* aminated monoclinic HfO2(001), with 3.8 bridging NH2 and 3.8 bridging OH per nm², reacted XeF2 (split into Xe (with no bond to the surface) and 2 × F (on Hf)), coverage 0.95 per nm²: r2SCAN on r2SCAN+rVV10 geometries (remark: the surface is metastable, as it has a lower form; other products may be lower) adsorbate-induced vacuum level shift relative to the adsorbate-free surface 0.43 eV
* clean (0001) face of Al2O3 in the alpha phase, reacted SF4 (split into F3S (on O) and F (on Al)), areal coverage of 0.73 per square nanometer: r2SCAN on r2SCAN+rVV10 geometries (remark: other products may be lower) adsorbate-induced vacuum level shift relative to the adsorbate-free surface 0.52 eV
* OH-covered β-Ga2O3(010) (terminal hydroxyl density 5.8 nm⁻², bridging hydroxyl density 5.8 nm⁻²), adsorbed product of the step OH* + AcOH → OAc* + H2O, areal coverage of 0.73 per square nanometer: r2SCAN on r2SCAN+rVV10 geometries (remark: the product may have lower forms) adsorbate-induced vacuum level shift relative to the adsorbate-free surface -0.21 eV
* hydroxylated hexagonal La2O3(0001), with 10.0 OH per nm², adsorbed product of the step O-H* + Ti(NMe2)4 → O-Ti(NMe2)3* + HNMe2, coverage 0.83 per nm²: r2SCAN on r2SCAN+rVV10 geometries (remark: one of several forms of this termination; the surface is metastable, as it has a lower form; the product may have lower forms) adsorbate-induced vacuum level shift relative to the adsorbate-free surface 0.52 eV
* Si0.5Ge0.5(100)-2×1 with 1 ML of H (one on every dimer atom), reacted HCHO (turned into CH3O (with H from the slab, on Si)), areal coverage of 0.82 per square nanometer: r2SCAN on r2SCAN+rVV10 geometries (remark: one random arrangement of the alloy; other products may be lower) adsorbate-induced vacuum level shift relative to the adsorbate-free surface -0.03 eV
* bare (10-10)-oriented β-Si3N4 surface, intact adsorbed HCl, areal coverage of 0.76 per square nanometer: r2SCAN on r2SCAN+rVV10 geometries (remark: at best metastable, as a reacted form is lower) adsorbate-induced vacuum level shift relative to the adsorbate-free surface -0.62 eV
* Si(100)-(2×1), with one NH2 and one H on each dimer, and every NH2 on the same side of the row, reacted SiH2I2 (split into H2ISi (on N) and I (with no bond to the surface)), coverage 0.85 per nm²: r2SCAN on r2SCAN+rVV10 geometries (remark: other products may be lower) adsorbate-induced vacuum level shift relative to the adsorbate-free surface 0.46 eV
* hydroxylated monoclinic ZrO2(-111), with 4.5 bridging OH per nm², intact adsorbed butanal, coverage 0.75 per nm²: r2SCAN on r2SCAN+rVV10 geometries (remark: a bond of the surface opens) adsorbate-induced vacuum level shift relative to the adsorbate-free surface -0.19 eV
* amorphous SiO2 (OSiMe3: 2.1 nm⁻², OH: 2.1 nm⁻²), reacted acetone (turned into C4H9O (with CH3 from the slab, on Si)), areal coverage of 0.69 per square nanometer: r2SCAN on r2SCAN+rVV10 geometries (remark: one small patch, and a learned potential made the glass; the surface is metastable, as it has a lower form; other products may be lower) adsorbate-induced vacuum level shift relative to the adsorbate-free surface 0.01 eV
* pristine GaN(10-10), reacted RuO4 (split into O3Ru (on Ga and N) and O (on Ga)), areal coverage of 1.01 per square nanometer: r2SCAN on r2SCAN+rVV10 geometries (remark: other products may be lower) adsorbate-induced vacuum level shift relative to the adsorbate-free surface 0.57 eV